First-principles data

[r2SCAN] Sr4Sn5Ge2 [P2/m]: maximum ρλ over the transport axes = 29.4 ×10⁻¹⁶ Ω m²
[r2SCAN] NiRuS4 [P21/c]: shear modulus of elasticity = 96.0 GPa, elastic modulus = 231 GPa, Poisson's ratio = 0.20, crystal density = 5.27 g/cc, bulk modulus of elasticity = 130 GPa, universal anisotropy index A^U = 0.31
[r2SCAN+U+rVV10 shifted to the HSE06 gap] CsTlNiBr6 [P312]: ordinary refractive index at 589 nm = 2.08, refractive index at 589 nm for light polarized along c = 1.96
[r2SCAN] Ag2 Au6 Pt1 [C2/m, No. 12]: electron occupation of the 5d subshell per platinum atom = 9.3, DOS-weighted average of E − E_F over occupied Pt 5d states = -2.34 eV, electron occupation of the 4d subshell per silver atom = 9.8, DOS-weighted average of E − E_F over occupied Ag 4d states = -4.57 eV, electron occupation of the 5d subshell per gold atom = 9.8, DOS-weighted average of E − E_F over occupied Au 5d states = -4.26 eV
[r2SCAN] B2 TmMg [Pm-3m, No. 221]: Tm–Mg nearest-neighbor distance = 3.25 Å
[r2SCAN] Au1 Mn1 Zn1 [P-62m, No. 189]: saturation magnetic polarisation J_s = 0.99 T, degree of spin polarisation at the Fermi energy = -34 %
[r2SCAN+rVV10] C6H18I4N2Pb [P2_1/c, No. 14]: atomic volume = 14 Å³/atom
[HSE06] KAg2MoCl8 [P-1]: maximum absolute local magnetic moment on Mo (atomic-sphere integration) = 1.35 μB, maximum absolute local magnetic moment on Cl (atomic-sphere integration) = 0.25 μB, maximum absolute local magnetic moment on Ag (atomic-sphere integration) = 0.15 μB